compound	method	remark	density (d) [g/cm^3]	E-modulus [GPa]	mean coordination number	average bond length [angstrom]	energy of formation [eV atom⁻¹]
amorphous Te-Se-Ge (27 at.% Se and 10 at.% Ge, balance Te)	r²SCAN+rVV10	a learned potential made the glass	5.243	18.216	2.390	2.659	0.030